Neutral H in an interstitial position in TaNb₅P₆ (space group C2, no. 5) (36-atom supercell, referenced to the pure elements) was studied in SOGGA (remark: doubtful: it includes the strain energy of another functional's geometry), where its formation energy equals -0.4 eV.